DFT results

When the reaction SiH2I2(g) → SiH2I* + I* (dissociative adsorption; SiH2I goes to the Ge rest atom and I to the Ge adatom) at an adatom and the nearest rest atom (bare Ge and bare Ge) on clean Ge(111)-2×2 with adatoms (1.66 nm² cell) is calculated with rev-vdW-DF2//r2SCAN+rVV10 (remark: r2SCAN+rVV10 missed its lab check on barriers), the activation barrier (from the adsorbed state) is 0.20 eV, the transition-state energy (relative to the separated reactants) is -0.32 eV, the reverse barrier is 1.03 eV and the overall barrier (largest rise from any state to a later one) is 0.20 eV.
We ran HSE06-D3(BJ)//r2SCAN+rVV10 on the etch step (*O)3Si(OSi(CH3)3) + H2O(g) → (*O)3Si(OH) + Si(CH3)3(OH)(g) (H2O replacing OSi(CH3)3) on amorphous SiO2 with 2.1 OSiMe3 and 2.1 OH per nm² (at the Si that starts bonded to O at 1.59, O at 1.61, O at 1.65 and O at 1.65 Å, whose 1.59 Å bond breaks, 1.45 nm² cell) (remark: r2SCAN+rVV10 missed its lab check on barriers; one patch of a glass that a learned potential made; one site of one small amorphous model) and found that its activation barrier (from the adsorbed state) is 1.27 eV, its transition-state energy (relative to the separated reactants) is 0.96 eV, its reverse barrier (from the adsorbed products) is 1.16 eV and its overall barrier (largest rise from any state to a later one, desorption included) is 1.27 eV.
When the etch step Br2(g) → 2 Br (each on 1 Si), with the surface's Si-Si and Si-Si and Si-Si parted, and Si-Si formed (Br2 breaking its Br-Br bond) on bare Si(111), with adatoms and rest atoms (2×2) (1.54 nm² cell) is calculated with r2SCAN+rVV10 (remark: not checked against measurements; no saddle was found), the activation barrier (from the start of the path) is 0.00 eV.
We ran r2SCAN+rVV10 on the reaction Si-Si + HCl → Si-Cl + H-Si of one molecule with one Si-Si bond in hydrogenated amorphous silicon, with 10% H (modelled as H12Si108) (mean over 2 typical bonds) (remark: barely checked against measurements; a learned potential made the glass; probably about 0.2 eV too low, to judge by coupled cluster on molecules; many such bonds gave no path; the molecule may have easier ways to react; at some sites the attacked bond doesn't fully break) and found that its activation barrier (from the molecule's lowest state beside the bond) is 0.19 eV.
We ran rev-vdW-DF2//r2SCAN+rVV10 on the etch step *Al + *NH + HF(g) + HF(g) → *Al-F + *NH-H + HF(g) (HF splitting its H-F bond over Al and NH, with a second HF as the proton's relay) on AlN(10-10), with one OH on each top Al and one H on each top N (0.93 nm² cell) (remark: not checked against measurements; a higher saddle may lie on the way; other bonds change too; the saddle covers only a later part of the step; the surface is metastable, as it has a lower form) and found that its activation barrier (from the adsorbed state) is 0.74 eV, its transition-state energy (relative to the separated reactants) is -0.72 eV and its overall barrier (largest rise from any state to a later one, desorption included) is 1.40 eV.
When the ligand transfer F* + Htfac → tfac* + HF (tfac = trifluoroacetylacetonate), which hands tfac to a top Zn atom (originally bonded to 4 F and 1 O) on fluorinated wurtzite ZnO(10-10), with 11.9 F per nm² (1.34 nm² cell) is calculated with ωB97M-V//r2SCAN+rVV10 (remark: r2SCAN+rVV10 missed its lab check on barriers; a higher saddle may lie on the way; the barrier may be largely the molecule's release from another site; the surface is metastable, as it has a lower form), the activation barrier (from the adsorbed state) is 0.54 eV, the transition-state energy (relative to the separated reactants) is -0.50 eV, the reverse barrier (from the adsorbed products) is 0.23 eV and the overall barrier (largest rise from any state to a later one, desorption included) is 0.56 eV.
When the reaction CoCp(CO)2 → Co(C5H5)(CO)* + CO* (dissociative adsorption) on uncovered Au(111) surface (in-plane supercell area 1.16 nm²) is calculated with RPBE//r2SCAN+rVV10 (remark: r2SCAN+rVV10 missed its lab check on barriers), the activation barrier (from the adsorbed state) is 0.75 eV, the transition-state energy (relative to the separated reactants) is 1.58 eV, the reverse barrier is 0.19 eV and the overall barrier (largest rise from any state to a later one) is 1.58 eV.
We ran RPBE//r2SCAN+rVV10 on the reaction C2H5* + H* → C2H6(g) (recombinative desorption) at two top atoms that face each other across a trough (In-C2H5 and N-H) on otherwise bare InN(10-10) (in-plane supercell area 1.61 nm²) (remark: r2SCAN+rVV10 missed its lab check on barriers) and found that its activation barrier (largest rise from a minimum to a saddle) is 1.71 eV and its reverse barrier (from the adsorbed products) is 0.89 eV.
When the ligand transfer F* + BCl3 → Cl* + BFCl2, which hands Cl to the added Zn atom (originally bonded to 5 F) on ZnF2(110) with one added ZnF2 unit (1.65 nm² cell) is calculated with r2SCAN+rVV10 (remark: this method missed its lab check on barriers), the activation barrier (from the adsorbed state) is 0.19 eV, the transition-state energy (relative to the separated reactants) is -1.37 eV and the reverse barrier (from the adsorbed products) is 0.07 eV.
When the etch step (*N)SiF3 + HF(g) + H2O(g) → *NH + H2O(g) + SiF4(g) (HF breaking the last Si-N back bond, with H2O as the proton's relay; once the site has reacted with 2 HF; the site also has a dative bond to *NH2) on β-Si3N4(10-10) with 4.5 NH2 and 4.5 NH per nm² (1.32 nm² cell) is calculated with HSE06-D3(BJ)//r2SCAN+rVV10 (remark: r2SCAN+rVV10 missed its lab check on barriers), the activation barrier (from the adsorbed state) is 1.19 eV, the transition-state energy (relative to the separated reactants) is -0.25 eV, the reverse barrier (from the adsorbed products) is 1.50 eV and the overall barrier (largest rise from any state to a later one, desorption included) is 1.51 eV.
When the reaction O-H* + O-Ga(OH)2* → (O)2Ga(OH)* + H2O (condensation; following O-H* + GaMe3 → O-GaMe2* + CH4 and then O-GaMe2* + H2O → O-GaMe(OH)* + CH4 and then O-GaMe(OH)* + H2O → O-Ga(OH)2* + CH4; the grafted Ga is bonded to one O and one OH of the surface) on hydroxylated β-Ga2O3(010), with 5.8 terminal OH and 5.8 bridging OH per nm² (1.37 nm² cell) is calculated with ωB97M-V//r2SCAN+rVV10 (remark: not checked against measurements; a higher saddle may lie on the way; may be largely strain), the activation barrier is 0.60 eV and the reverse barrier (from the adsorbed products) is 0.08 eV.
We ran RPBE//r2SCAN+rVV10 on the reaction CH3Cl(g) → CH3* + Cl* (dissociative adsorption) at the two atoms of one dimer (bare Si and bare Si) on otherwise H-covered cubic SiC(001)-2×1 (3C polytype) (in-plane supercell area 1.52 nm²) (remark: r2SCAN+rVV10 missed its lab check on barriers) and found that its activation barrier (from the adsorbed state) is 0.46 eV, its transition-state energy (relative to the separated reactants) is 0.39 eV and its reverse barrier is 3.87 eV.
We ran RPBE//r2SCAN+rVV10 on the reaction AsH2C(CH3)3(g) + Cl* → AsHC(CH3)3* + HCl(g) (exchange with a surface group; the molecule's H atom bonds to the surface group's Cl atom, and the rest of the molecule stays on the surface) at a surface Ga atom on otherwise bare GaSb(110) (Sb-H at a neighbouring site, 1.58 nm² periodic surface cell) (remark: not checked against measurements) and found that its activation barrier (from the adsorbed state) is 1.08 eV, its transition-state energy (relative to the separated reactants) is 0.87 eV, its reverse barrier (from the adsorbed products) is 0.05 eV and its overall barrier (largest rise from any state to a later one, desorption included) is 1.08 eV.
We ran rev-vdW-DF2//r2SCAN+rVV10 on the reaction C2H2(g) → C2H2* (addition to dangling bonds; one C atom bonds to the bare site) at a bare C atom on otherwise H-covered 2×1 surface of diamond(001) (C-H at a neighbouring site, 1.01 nm² periodic surface cell) (remark: r2SCAN+rVV10 missed its lab check on barriers) and found that its activation barrier (from the adsorbed state) is 0.20 eV, its transition-state energy (relative to the separated reactants) is -0.03 eV and its reverse barrier is 1.37 eV.
When the ligand transfer F* + SiBr4 → Br* + SiFBr3, which hands Br to a top Al atom (originally bonded to 3 O and 3 F) on fluorinated alpha-Al2O3(0001), 15.3 F/nm² (1.37 nm² slab cell) is calculated with HSE06-D3(BJ)//r2SCAN+rVV10 (remark: r2SCAN+rVV10 missed its lab check on barriers; a higher saddle may lie on the way; a surface atom is also pulled from its site), the activation barrier (from the adsorbed state) is 3.27 eV, the transition-state energy (relative to the separated reactants) is 2.71 eV, the reverse barrier (from the adsorbed products) is 0.98 eV and the overall barrier (largest rise from any state to a later one, desorption included) is 3.27 eV.
We ran ωB97M-V//r2SCAN+rVV10 on the etch step *Zn + *SH + HCl(g) + H2O(g) → *Zn-Cl + H2O(g) + H2S(g) (HCl turning SH into H2S, with H2O as the proton's relay) on zinc-blende ZnS(110) with one H2S per top Zn, two thirds intact and one third split into SH and H (1.22 nm² slab cell) (remark: not checked against measurements; the reference surface relaxed to a lower form) and found that its activation barrier (from the adsorbed state) is 0.50 eV, its transition-state energy (relative to the separated reactants) is -0.30 eV and its reverse barrier (from an intermediate) is 0.20 eV.
We ran rev-vdW-DF2//r2SCAN+rVV10 on the ligand transfer F* + TiCl4 → Cl* + TiFCl3, which hands Cl to a top Ga atom (originally bonded to 5 F) on amorphous GaF3 (1.39 nm² slab cell) (remark: r2SCAN+rVV10 missed its lab check on barriers; a higher saddle may lie on the way; a ligand has nearly transferred in the adsorbed state; a lower path may exist; one site of one small amorphous model; the barrier may be largely the molecule's release from another site; the saddle may be that of another motion) and found that its activation barrier (from the adsorbed state) is 0.16 eV.
We ran r2SCAN on r2SCAN+rVV10 geometries on the reaction Ca-O + NH3 → Ca-NH2 + H-O of one molecule with one Ca-O bond in a-CaMgSi2O6 (single Ca–O bond (2.31 Å) chosen for low TS and product energies, attacked Ca with 6 O neighbours, leaving O with 1 Si and 2 Ca neighbours at angles of 108° and 132° to the bond) (remark: barely checked against measurements; a learned potential made the glass; other bonds change too; probably about 0.2 eV too low, to judge by coupled cluster on molecules; the search is unsure in glasses with a metal; includes the molecule's move from another atom, where it may react more easily; the attacked bond doesn't fully break) and found that its activation barrier (from the molecule's lowest state beside the bond) is 1.09 eV.
We ran RPBE//r2SCAN+rVV10 on the ligand transfer F* + TiCl4 → Cl* + TiFCl3, which hands Cl to the added Al atom (originally bonded to 5 F; already with 1 Cl in place of as many F) on α-AlF3(01-12) with one added AlF3 unit (1.92 nm² cell) (remark: r2SCAN+rVV10 missed its lab check on barriers; a higher saddle may lie on the way; a lower path may exist; the barrier may be largely the molecule's release from another site) and found that its activation barrier (from the adsorbed state) is 1.18 eV, its transition-state energy (relative to the separated reactants) is 1.22 eV, its reverse barrier (from the adsorbed products) is 1.36 eV and its overall barrier (largest rise from any state to a later one, desorption included) is 1.22 eV.
When the reaction In-O + H2 → In-H + H-O of one molecule with one In-O bond in a-InGaZnO4 (at the bond giving the lowest saddle point located) is calculated with r2SCAN on r2SCAN+rVV10 geometries (remark: barely checked against measurements; a learned potential made the glass; probably about 0.2 eV too low, to judge by coupled cluster on molecules; the search is unsure in glasses with a metal; reducing the cations instead may be far more favourable), the activation barrier (from the molecule's lowest state beside the bond) is 0.20 eV.
We ran rev-vdW-DF2//r2SCAN+rVV10 on the reaction O-H* + WF6 → O-WF5* + HF (first ligand exchange) on Si0.5Ge0.5(100):OH,H with OH bonded to each dimer Si and H to each dimer Ge, on alternate sides of the row (in-plane supercell area 1.22 nm²) (remark: r2SCAN+rVV10 missed its lab check on barriers; one random arrangement of the alloy) and found that its activation barrier (from the adsorbed state) is 0.50 eV, its transition-state energy (relative to the separated reactants) is 0.13 eV, its reverse barrier (from the adsorbed products) is 1.15 eV and its overall barrier (largest rise from any state to a later one, desorption included) is 0.50 eV.
We ran r2SCAN+rVV10 on the reaction N2H4 → NH2* + NH2* (dissociative adsorption) on uncovered Nb(110) surface (in-plane supercell area 1.23 nm²) (remark: this method missed its lab check on barriers) and found that its activation barrier (from the adsorbed state) is 0.28 eV, its transition-state energy (relative to the separated reactants) is -1.44 eV and its reverse barrier is 3.66 eV.
When the reaction B(C2H5)3(g) + H* → B(C2H5)2* + C2H6(g) (exchange with a surface group; the molecule's C atom bonds to the surface group's H atom, and the rest of the molecule stays on the surface) at a surface Ga atom on H-terminated GaN(0001) (0.75 ML H coverage, 1.05 nm² surface cell) is calculated with r2SCAN+rVV10 (remark: not checked against measurements; a lower path may exist), the activation barrier (from the adsorbed state) is 1.67 eV, the transition-state energy (relative to the separated reactants) is 0.99 eV, the reverse barrier (from the adsorbed products) is 1.22 eV and the overall barrier (largest rise from any state to a later one, desorption included) is 1.67 eV.
When the reaction Se-Se + HCl → Se-Cl + H-Se of one molecule with one Se-Se bond in a-As2Se3 (at the bond giving the lowest saddle point located) is calculated with r2SCAN on r2SCAN+rVV10 geometries (remark: barely checked against measurements; a learned potential made the glass; probably about 0.2 eV too low, to judge by coupled cluster on molecules), the activation barrier (from the molecule's lowest state beside the bond) is 0.58 eV.
When the reaction AsH3(g) + Cl* → AsH2* + HCl(g) (exchange with a surface group; the molecule's H atom bonds to the surface group's Cl atom, and the rest of the molecule stays on the surface) at a surface Ga atom at the trench's edge on otherwise clean (001) surface of GaAs in the β2(2×4) structure (As-H at a neighbouring site, 2.55 nm² periodic surface cell) is calculated with HSE06-D3(BJ)//r2SCAN+rVV10 (remark: not checked against measurements), the activation barrier (from the adsorbed state) is 1.89 eV, the transition-state energy (relative to the separated reactants) is 0.97 eV and the reverse barrier (from the adsorbed products) is 1.08 eV.
When the reaction GaMe3 → GaMe2* + Me* (dissociative adsorption) on uncovered Ta(110) surface (in-plane supercell area 1.23 nm²) is calculated with r2SCAN+rVV10 (remark: this method missed its lab check on barriers), the activation barrier (from the adsorbed state) is 0.08 eV, the transition-state energy (relative to the separated reactants) is -2.07 eV and the reverse barrier is 1.16 eV.
We ran PBE0-D3(BJ) on r2SCAN+rVV10 geometries on the reaction Se-Se + CH3OH → Se-OCH3 + H-Se of one molecule with one Se-Se bond in a-GeSe2 (at the bond giving the lowest saddle point located) (remark: barely checked against measurements; a learned potential made the glass; probably about 0.2 eV too low, to judge by coupled cluster on molecules; a higher saddle may lie on the way) and found that its activation barrier (from the molecule's lowest state beside the bond) is 1.76 eV.
We ran HSE06-D3(BJ)//r2SCAN+rVV10 on the ligand transfer F* + Zn(C2H5)2 → C2H5* + ZnF(C2H5), which hands C2H5 to a top Hf atom (originally bonded to 6 F) on HfF4 (100) (1.52 nm² slab cell) (remark: r2SCAN+rVV10 missed its lab check on barriers; a higher saddle may lie on the way; the barrier may be largely the molecule's release from another site) and found that its activation barrier (from the adsorbed state) is 0.17 eV, its transition-state energy (relative to the separated reactants) is -0.62 eV, its reverse barrier (from the adsorbed products) is 0.41 eV and its overall barrier (largest rise from any state to a later one, desorption included) is 1.89 eV.
We ran RPBE//r2SCAN+rVV10 on the reaction H2S(g) → SH* + H* (dissociative adsorption; SH goes to the In atom and H to the As atom) at a threefold atom at the trench's edge and the dimer atom that it bears (bare In and bare As) on clean InAs(001) β2(2×4) (in-plane supercell area 2.96 nm²) (remark: r2SCAN+rVV10 missed its lab check on barriers) and found that its activation barrier (from the adsorbed state) is 0.62 eV, its transition-state energy (relative to the separated reactants) is 0.47 eV and its reverse barrier is 0.80 eV.
We ran ωB97M-V//r2SCAN+rVV10 on the ligand transfer F* + HCOOH → HCOO* + HF, which hands HCOO to a top Mg atom (originally bonded to 5 F) on MgF2(110) (1.58 nm² cell) (remark: r2SCAN+rVV10 missed its lab check on barriers; a lower path may exist) and found that its activation barrier (from the adsorbed state) is 1.15 eV, its transition-state energy (relative to the separated reactants) is -0.34 eV, its reverse barrier (from the adsorbed products) is 1.26 eV and its overall barrier (largest rise from any state to a later one, desorption included) is 1.17 eV.
We ran HSE06-D3(BJ)//r2SCAN+rVV10 on the ligand transfer F* + Al(C2H5)3 → C2H5* + AlF(C2H5)2, which hands C2H5 to a top Zr atom (originally bonded to 5 F and 3 O) on fluorinated monoclinic ZrO2(-111) surface at a F coverage of 18.0 nm⁻² (1.33 nm² slab cell) (remark: r2SCAN+rVV10 missed its lab check on barriers; a higher saddle may lie on the way; a lower path may exist; the starting site has a lower form; the surface is metastable, as it has a lower form) and found that its activation barrier (from the adsorbed state) is 0.39 eV, its transition-state energy (relative to the separated reactants) is -0.67 eV and its reverse barrier (from the adsorbed products) is 0.92 eV.
We ran rev-vdW-DF2//r2SCAN+rVV10 on the reaction OH* + H2O2 → OOH* + H2O (surface group's replacement) on hydroxylated HfO2(-111) of the monoclinic phase, with 2.3 terminal and 2.3 bridging OH groups per nm² (A_cell = 1.31 nm²) (remark: not checked against measurements; the barrier may be largely the molecule's release from another site; the reference surface relaxed to a lower form; the surface rearranged as it relaxed) and found that its activation barrier (from the adsorbed state) is 0.28 eV, its transition-state energy (relative to the separated reactants) is -1.15 eV, its reverse barrier (from the adsorbed products) is 0.06 eV and its overall barrier (largest rise from any state to a later one, desorption included) is 1.21 eV.